Simulation summary

TiOs2Ge (space group Fm-3m)
functional: DFT-LDA
formation energy: -0.37 eV per atom

orthorhombic InVO4
functional: WC
remark: doubtful: it includes the strain energy of another functional's geometry
formation energy: -2.10 eV per atom